Computed values

Crystal  Space group  Case  Method  Result
CuMnSb  I-4m2  neutral Mn-on-Sb antisite, 24-atom cell  r²SCAN  electronic density of states near the Fermi level (within about 0.4 eV) 0.290 states/eV per atom; spin polarization ratio near the Fermi energy -11.10 %; net spin magnetic moment per cell 4.548 μB; maximum spin magnetic moment on a single atom 4.119 μB
IrNi3Si4  No. 6  -  r²SCAN  electronic density of states near the Fermi level (within about 0.4 eV) 0.262 states/eV per atom
SiTa2  No. 225  neutral point defect V_{Si}, cell size N_atoms = 24  PBE  electronic density of states near the Fermi level (within about 0.4 eV) 0.717 states/eV per atom
Ag2Si2Sr  No. 139  neutral point defect V_{Si}, cell size N_atoms = 25  RPBE+D3  electronic density of states near the Fermi level (within about 0.4 eV) 0.352 states/eV per atom